DFT results

zinc-blende InP in F-43m, no. 216, V_In-V_P associate, in its lowest form at each charge by DD-r2SCAN => minimum principal component of the elastic dipole tensor for q = 0 (positive = expansive) -3.0 eV, middle principal value of the elastic dipole tensor Pij at q = 0 (positive = expands the crystal) 0.3 eV, largest principal value of the elastic dipole tensor in charge state 0 (positive for lattice expansion) 0.3 eV
HfSiO4 in I41/amd, no. 141, Cu_i, in the lowest form on its migration path by DFT-PBEsol (remark: the supercell may bias an open shell's anisotropy; not checked against measurements) => lowest eigenvalue of the elastic dipole tensor in charge state +2, with the Fermi level at the VBM (positive for lattice expansion) 6.8 eV, median eigenvalue of Pij for q = +2 and EF = Ev (positive = lattice expansion) 10.7 eV, largest eigenvalue of the defect force-dipole tensor at charge +2, with the Fermi level at the valence band edge (positive when the defect expands the lattice) 14.4 eV
zinc-blende GaP, B_i, in the lowest form on its migration path by DFT-PBEsol (remark: not checked against measurements) => lowest eigenvalue of the elastic dipole tensor in charge state +1, with the Fermi level at the VBM (positive for lattice expansion) 1.0 eV, median eigenvalue of Pij for q = +1 and EF = Ev (positive = lattice expansion) 7.6 eV, largest eigenvalue of the defect force-dipole tensor at charge +1, with the Fermi level at the valence band edge (positive when the defect expands the lattice) 16.5 eV
face-centered cubic Ir, Cu_Ir-V_Ir associate, in the lowest form on its migration path by RPBE (remark: a rival form or path lies close; the same calculation in PBEsol missed its lab check) => lowest principal value of the force dipole tensor (positive when it dilates the crystal) -14.5 eV, P2, elastic dipole tensor eigenvalue with P1 ≤ P2 ≤ P3 (positive for expansion) -13.5 eV, maximum eigenvalue of the elastic dipole tensor Pij (positive = expansive) -13.4 eV
HfZrO4 in Pc, Si on Hf's site next to interstitial O, an ordered alloy, in its lowest form at each charge by DD-r2SCAN (remark: not checked against measurements) => minimum principal component of the elastic dipole tensor for q = 0 (positive = expansive) -2.0 eV, middle principal value of the elastic dipole tensor Pij at q = 0 (positive = expands the crystal) 4.8 eV, largest principal value of the elastic dipole tensor in charge state 0 (positive for lattice expansion) 14.1 eV
diamond cubic Si in Fd-3m, In on Si's site next to a vacancy of Si, in its lowest form at each charge by DD-r2SCAN => minimum principal component of the elastic dipole tensor for q = 0 (positive = expansive) -17.1 eV, middle principal value of the elastic dipole tensor Pij at q = 0 (positive = expands the crystal) -5.4 eV, largest principal value of the elastic dipole tensor in charge state 0 (positive for lattice expansion) 0.9 eV
monoclinic ZrO2 in P21/c, Si on Zr's site, in its lowest form at each charge by DFT-r2SCAN (remark: the supercell may bias an open shell's anisotropy; not checked against measurements) => lowest eigenvalue of the elastic dipole tensor in charge state +1, with the Fermi level at the VBM (positive for lattice expansion) -11.6 eV, median eigenvalue of Pij for q = +1 and EF = Ev (positive = lattice expansion) 7.1 eV, largest eigenvalue of the defect force-dipole tensor at charge +1, with the Fermi level at the valence band edge (positive when the defect expands the lattice) 16.8 eV
bixbyite In2O3 in Ia-3, interstitial O next to interstitial O, in its lowest form at each charge by DFT-r2SCAN (remark: not checked against measurements) => minimum principal component of the elastic dipole tensor for q = 0 (positive = expansive) 12.0 eV, middle principal value of the elastic dipole tensor Pij at q = 0 (positive = expands the crystal) 17.9 eV, largest principal value of the elastic dipole tensor in charge state 0 (positive for lattice expansion) 21.5 eV
fcc Au, Ti_Au-V_Au associate, in the lowest form on its migration path by RPBE (remark: the same calculation in PBEsol missed its lab check) => lowest principal value of the force dipole tensor (positive when it dilates the crystal) -7.4 eV, P2, elastic dipole tensor eigenvalue with P1 ≤ P2 ≤ P3 (positive for expansion) -7.0 eV, maximum eigenvalue of the elastic dipole tensor Pij (positive = expansive) -7.0 eV
theta-Al2O3, Mg_i, in the lowest form on its migration path by DFT-PBEsol (remark: a rival form or path lies close; not checked against measurements) => lowest eigenvalue of the elastic dipole tensor in charge state +2, with the Fermi level at the VBM (positive for lattice expansion) 3.8 eV, median eigenvalue of Pij for q = +2 and EF = Ev (positive = lattice expansion) 15.0 eV, largest eigenvalue of the defect force-dipole tensor at charge +2, with the Fermi level at the valence band edge (positive when the defect expands the lattice) 21.3 eV
sinoite (Si2N2O), Cr_Si, in its lowest form at each charge by DD-r2SCAN (remark: the supercell may bias an open shell's anisotropy; not checked against measurements) => lowest eigenvalue of the elastic dipole tensor in charge state -2, with the Fermi level at the VBM (positive for lattice expansion) 10.2 eV, median eigenvalue of Pij for q = -2 and EF = Ev (positive = lattice expansion) 13.1 eV, largest eigenvalue of the defect force-dipole tensor at charge -2, with the Fermi level at the valence band edge (positive when the defect expands the lattice) 23.3 eV
wurtzite AlN in P63mc, C on N's site, in its lowest form at each charge by DFT-r2SCAN (remark: not checked against measurements) => lowest eigenvalue of the elastic dipole tensor in charge state -1, with the Fermi level at the VBM (positive for lattice expansion) -0.9 eV, median eigenvalue of Pij for q = -1 and EF = Ev (positive = lattice expansion) 9.6 eV, largest eigenvalue of the defect force-dipole tensor at charge -1, with the Fermi level at the valence band edge (positive when the defect expands the lattice) 9.6 eV